Simulation summary

1. AgAlTeSe (#24), (1 0 1) facet, top layer Ag, then Se, from the bulk band edges: r2SCAN+rVV10 electron affinity 4.1 eV